First-principles data

BaCoIO$_6$ [P312] by r2SCAN -> volume 14.3 Å³/atom
Cu2OF3 [R-3] by r2SCAN -> density 5.18 g/cm³, cohesive energy 3.59 eV/atom
LiTaO2 [R3m], temperature: 300 by Boltzmann equation in r2SCAN -> mean lattice thermal conductivity in r2SCAN at 300 K 27.3 W/(m K)
Tl$_2$HgBr$_4$ [P4/mmm] by r2SCAN -> electronic permittivity 5.39, lowest optical vibration at Γ 14 cm⁻¹, highest vibration at Γ, with the longitudinal shift 207 cm⁻¹, mean frequency of the polar vibrations 25 cm⁻¹
ordered Cs$_{0.5}$Na$_{0.5}$H [P4/nmm], start: r²SCAN by G₀W₀@r2SCAN -> least direct gap by G0W0 from r2SCAN 5.49 eV, excess of the least direct gap over the band gap by G0W0 from r2SCAN 0.24 eV
ReC [P-6m2] by r2SCAN -> calculated band gap 0.00 eV
GaTeI [Pnnm], gap: own, wavelength: 589, thickness: 500 by r2SCAN+rVV10 -> calculated height of the onset of absorption above the band gap 0.16 eV, calculated Kane energy of the transition across the least direct gap 0.00 eV, spread of the onset of absorption between polarisations 0.26 eV, absorption coefficient at 589 nm 2.23 per μm, limiting solar efficiency of a film 500 nm thick 20.4 %, refractive index at 589 nm 3.31
TlNi$_2$S$_3$ [R$\bar{3}$m], gap: HSE06, wavelength: 589, thickness: 500 by r2SCAN+rVV10 -> calculated Kane energy of the transition across the least direct gap 0.33 eV
MoO$_3$ [P31m] by PBEsol -> density 3.93 g/cm³; vs experimental value: MoO3 (Pnma): density = 4.7 g/cm³ (given as relative density)
KNd$_2$CuS$_4$ [Cmcm] by PBEsol -> lowest frequency by PBEsol among the optical phonons at the zone's centre and the waves that double the cell 24 cm⁻¹
LiIr(SO$_4$)$_2$ [C2/m] by r2SCAN, of the electrons alone, at long wavelengths -> refractive index 1.817, birefringence 0.177
PrRhC$_2$ [Amm2] by r2SCAN (remark: 4f moments left out) -> net moment 0.00 μB/atom
AuSe2 [P-3m1] by r2SCAN+rVV10 -> net moment 0.00 μB/atom
GaGe$_2$As [R3m] by r2SCAN+D4 -> density 5.32 g/cm³, energy above competing phases 40 meV/atom
CsSrBiO$_3$ [P$\bar{3}$m1], temperature: 300 by Boltzmann equation in PET-MAD, on a structure that the potential relaxed and DFT didn't -> mean lattice thermal conductivity at 300 K by the Boltzmann equation in a learned potential 2.42 W/(m K), lattice thermal conductivity in its best direction at 300 K by the Boltzmann equation in a learned potential 2.65 W/(m K), lattice thermal conductivity in its worst direction at 300 K by the Boltzmann equation in a learned potential 2.31 W/(m K), ratio of the best direction's lattice thermal conductivity to the worst's at 300 K by the Boltzmann equation in a learned potential 1.14, mean lattice thermal conductivity with one isotope of each element at 300 K by the Boltzmann equation in a learned potential 2.44 W/(m K), mean width of the phonons, as a share of their frequency, at 300 K by the Boltzmann equation in a learned potential 3.8 %
CaNiBN [P4/nmm] by PBEsol -> resistivity at 300 K of a square wire 8 nm wide 56.0 μΩ cm